- cubic NO2 (Im-3): HSE06+D3(BJ) strong-absorption onset (α = 10 μm⁻¹) 5.492 eV, spectral reflectance at 589 nm 8.303 %, refractive index at a wavelength of 589 nm 1.810, Im(ñ) at 589 nm 0.000, refractive index at a wavelength of 193 nm 2.004, Im(ñ) at 193 nm 0.900
- VNbS2Se2 (P-3m1), ferromagnetic configuration: LDA (VWN) DOS within ~0.4 eV of EF 0.627 states/eV per atom, spin polarization near the Fermi level 5.34 %, maximum local spin moment 0.555 μ_B
- CuAuSn (I4/mmm), +1.2% uniaxial strain along [100]: HSE06 calculated VBM–CBM gap 0.0 eV
- WVO4 (Pmc21), same cell size and shape as TiVO4: r2SCAN+rVV10 DOS within ~0.4 eV of EF 0.287 states/eV per atom, spin polarization near the Fermi level 30.71 %, maximum local spin moment 1.508 μ_B
- CrCu2Li2Te4 (C2/m): PET-OMat-S (machine-learned potential) (remark: without LO-TO splitting) maximum zone-center phonon frequency (no LO-TO splitting) 278 1/cm
- Bi2AuS3F (P21/m): rev-vdW-DF2 calculated VBM–CBM gap 0.0 eV
- Co8Li3ZnGe4 (I4/mmm): HSE06 formation energy per atom 0.2 eV atom⁻¹
- Co3FeSi2 (C2/m): LDA (remark: doubtful: it includes the strain energy of another functional's geometry) formation energy per atom -0.5 eV atom⁻¹